Calculated properties

DFT (r2SCAN) gives ordered Cs₀.₅Li₀.₅Sn₂Cl₅ in No. 97 a mass per unit volume of 3.518 g/cc, an avg. NN distance rNN of 2.721 Å, a lattice parameter a of 7.955 Å, a lattice constant c of 14.46 Å and an average nearest-neighbor distance at the 10-coordinate Cs site of 3.541 Å.
r2SCAN+D3(BJ) gives ordered Ti₀.₈Zr₀.₂Se₂ in No. 164 a mass per unit volume of 5.268 g/cc, an avg. NN distance rNN of 2.578 Å, a lattice parameter a of 3.593 Å, a lattice constant c of 30.23 Å and an average nearest-neighbor distance at the 6-coordinate Zr site of 2.653 Å.
DFT (r2SCAN) predicts that Zn₃Ni₂W in No. 123 has a mass per unit volume of 10.90 g/cc, an avg. NN distance rNN of 2.517 Å, a lattice parameter a of 2.668 Å, a lattice constant c of 10.64 Å and an average nearest-neighbor distance at the 12-coordinate W site of 2.756 Å.
DFT (r2SCAN) gives ordered Pd₅Se₀.₅S₃.₅ in No. 1 a mass per unit volume of 7.387 g/cc, an avg. NN distance rNN of 2.348 Å, a lattice parameter a of 4.475 Å, a b lattice parameter of 6.493 Å, a lattice constant c of 10.83 Å and an average nearest-neighbor distance at the 6-coordinate Pd site of 2.516 Å.
r2SCAN+D3(BJ) gives C₅H₄N₂S₂ in No. 11 a mass per unit volume of 1.686 g/cc, an avg. NN distance rNN of 1.240 Å, a lattice parameter a of 6.312 Å, a b lattice parameter of 6.419 Å, a lattice constant c of 7.945 Å and a conventional unit cell angle β of 107.1 deg.
DFT-PBEsol predicts that Li₆LuSe₈ in No. 225 has a mass per unit volume of 3.292 g/cc, an avg. NN distance rNN of 2.542 Å, a lattice parameter a of 11.96 Å and an average nearest-neighbor distance at the 4-coordinate Li site of 2.522 Å.
DFT (r2SCAN) predicts that Hg₃SnSe₂Te₂ in No. 35 has a mass per unit volume of 7.287 g/cc, an avg. NN distance rNN of 2.743 Å, a lattice parameter a of 8.938 Å, a b lattice parameter of 10.34 Å, a lattice constant c of 5.593 Å and an average nearest-neighbor distance at the 4-coordinate Sn site of 2.948 Å.
DFT (r2SCAN) predicts that Cu₇Nb in No. 225 has a mass per unit volume of 8.835 g/cc, an avg. NN distance rNN of 2.614 Å, a lattice parameter a of 7.394 Å and an average nearest-neighbor distance at the 12-coordinate Nb site of 2.614 Å.
DFT (r2SCAN) predicts that TiNb2Ir4Al in R-3m has a mass per unit volume of 13.87 g/cc, an avg. NN distance rNN of 2.595 Å, a lattice parameter a of 4.400 Å, a lattice constant c of 22.06 Å and an average nearest-neighbor distance at the 8-coordinate Ir site of 2.724 Å.
DFT (r2SCAN) gives BaZrTiO5 in C2/c a mass per unit volume of 4.747 g/cc, an avg. NN distance rNN of 1.971 Å, a lattice parameter a of 7.269 Å, a b lattice parameter of 9.713 Å, a lattice constant c of 7.719 Å and a conventional unit cell angle β of 113.8 deg.
DFT-PBEsol predicts that PtCo₄V₂GeSi₄ in No. 107 has a mass per unit volume of 8.562 g/cc, an avg. NN distance rNN of 2.413 Å, a lattice parameter a of 3.767 Å, a lattice constant c of 19.61 Å and an average nearest-neighbor distance at the 13-coordinate V site of 2.697 Å.
hybrid DFT (HSE06) predicts that MoSc₂O₆ in No. 121 has a mass per unit volume of 4.281 g/cc, an avg. NN distance rNN of 1.923 Å, a lattice parameter a of 3.873 Å, a lattice constant c of 14.58 Å and an average nearest-neighbor distance at the 6-coordinate Sc site of 2.138 Å.
DFT (r2SCAN) predicts that RuCo2PtRh2Al6 in Pmm2 has a mass per unit volume of 8.484 g/cc, an avg. NN distance rNN of 2.508 Å, a lattice parameter a of 2.984 Å, a b lattice parameter of 5.841 Å, a lattice constant c of 8.778 Å and an average nearest-neighbor distance at the 14-coordinate Pt site of 2.772 Å.
When LuGaO3 (phase not stated) is measured, the density is 8.8 g/cm³. DFT (r2SCAN) predicts that LuGaO₃ in No. 160 has a mass per unit volume of 7.615 g/cc, an avg. NN distance rNN of 2.076 Å, a lattice parameter a of 3.412 Å, a lattice constant c of 18.99 Å and an average nearest-neighbor distance at the 4-coordinate Lu site of 2.043 Å.
r2SCAN+rVV10 predicts that TaPt2S2Se4 in P3m1 has a mass per unit volume of 8.230 g/cc, an avg. NN distance rNN of 2.490 Å, a lattice parameter a of 3.597 Å, a lattice constant c of 17.13 Å and an average nearest-neighbor distance at the 6-coordinate Pt site of 2.469 Å.
DFT-PBEsol gives IrGe in No. 12 a mass per unit volume of 13.84 g/cc, an avg. NN distance rNN of 2.499 Å, a lattice parameter a of 12.38 Å, a b lattice parameter of 3.810 Å, a lattice constant c of 5.440 Å and a conventional unit cell angle β of 97.95 deg.
Experimentally, MnCs2F4 (I4/mmm) has a = 4.31, c = 14.63 Å (tetragonal, high-temperature form, X-ray powder diffraction). DFT (r2SCAN) gives MnCs₂F₄ in No. 139 a mass per unit volume of 4.783 g/cc, an avg. NN distance rNN of 2.390 Å, a lattice parameter a of 4.336 Å, a lattice constant c of 14.65 Å and an average nearest-neighbor distance at the 6-coordinate Mn site of 2.142 Å.
DFT-PBEsol predicts that CoAu₅ in No. 65 (alternating spin-up and spin-down (010) planes) has a mass per unit volume of 17.97 g/cc and an avg. NN distance rNN of 2.786 Å.
DFT (r2SCAN) predicts that ordered Zn₀.₅Hg₀.₅S₀.₂₅Te₀.₇₅ in No. 160 has a mass per unit volume of 6.655 g/cc, an avg. NN distance rNN of 2.583 Å, a lattice parameter a of 4.375 Å, a lattice constant c of 42.77 Å and an average nearest-neighbor distance at the 4-coordinate Zn site of 2.618 Å.
DFT (r2SCAN) gives Sn₂Ga₄Ba₃ in No. 12 a mass per unit volume of 5.548 g/cc, an avg. NN distance rNN of 2.891 Å, a lattice parameter a of 13.06 Å, a b lattice parameter of 4.543 Å, a lattice constant c of 9.390 Å and a conventional unit cell angle β of 93.83 deg.
DFT (r2SCAN) gives Ni₄Co₅Pt in No. 156 a mass per unit volume of 10.62 g/cc, an avg. NN distance rNN of 2.451 Å, a lattice parameter a of 2.540 Å, a lattice constant c of 20.28 Å and an average nearest-neighbor distance at the 12-coordinate Pt site of 2.609 Å.
DFT (r2SCAN) gives B7N3Sb2As2 in P1 a mass per unit volume of 5.461 g/cc, an avg. NN distance rNN of 1.791 Å, a lattice parameter a of 5.418 Å, a b lattice parameter of 5.468 Å, a lattice constant c of 5.481 Å and a mean radius of the first coordination shell around the boron site of 1.803 Å.
HSE06+D3 predicts that WSeS in No. 12 (C2/m site ordering, fraction of unlike pairs = 55%) has a mass per unit volume of 8.534 g/cc, an avg. NN distance rNN of 2.429 Å, a lattice parameter a of 26.37 Å, a b lattice parameter of 3.205 Å, a lattice constant c of 5.541 Å and a conventional unit cell angle β of 101.4 deg.
DFT-PBEsol predicts that ordered Zn₃Ga₀.₅Al₀.₅ in No. 38 has a mass per unit volume of 6.836 g/cc, an avg. NN distance rNN of 2.731 Å, a lattice parameter a of 7.799 Å, a b lattice parameter of 5.470 Å and a lattice constant c of 16.71 Å.